Task: estimate the r²SCAN result for Sr2Zn3O5 (Immm).
Answer: single-crystal elastic constant C44 95.7 GPa, single-crystal elastic constant C55 39.1 GPa and single-crystal elastic constant C66 54.7 GPa

Q: What does r²SCAN give for SrAu4Sn (F-43m)?
A: The single-crystal elastic constant C11 is 115 GPa, the single-crystal elastic constant C12 is 81.7 GPa and the single-crystal elastic constant C44 is 29.5 GPa.

Task: estimate the r2SCAN+rVV10 result for C10H15N5O2 (P-1).
Answer: single-crystal elastic constant C45 -0.1 GPa, single-crystal elastic constant C46 0.2 GPa and single-crystal elastic constant C56 0.1 GPa

Q: What does r²SCAN give for ScMg2ZrCu2Au2 (P-4m2)?
A: The single-crystal elastic constant C11 is 173 GPa, the single-crystal elastic constant C12 is 54.9 GPa, the single-crystal elastic constant C13 is 90.6 GPa, the single-crystal elastic constant C33 is 138 GPa, the single-crystal elastic constant C44 is 51.5 GPa and the single-crystal elastic constant C66 is 21.5 GPa.

Q: What does r²SCAN give for Cu2GaSe2S (Cc)?
A: The single-crystal elastic constant C46 is -8.9 GPa.

Q: What does r2SCAN+rVV10 give for Ba3Sr3As2P4 (P-62m)?
A: The single-crystal elastic constant C11 is 71.0 GPa, the single-crystal elastic constant C12 is 30.6 GPa, the single-crystal elastic constant C13 is 28.8 GPa, the single-crystal elastic constant C33 is 77.0 GPa and the single-crystal elastic constant C44 is 29.6 GPa.

Q: What does r2SCAN+rVV10 give for Ba4TeSe3 (I4/mmm)?
A: The single-crystal elastic constant C11 is 89.8 GPa, the single-crystal elastic constant C12 is 11.7 GPa, the single-crystal elastic constant C13 is 12.1 GPa, the single-crystal elastic constant C33 is 91.4 GPa, the single-crystal elastic constant C44 is 14.8 GPa and the single-crystal elastic constant C66 is 14.6 GPa.

Q: What does r²SCAN give for Ba7Pt(BO3)6 (R-3)?
A: The single-crystal elastic constant C15 is 1.3 GPa.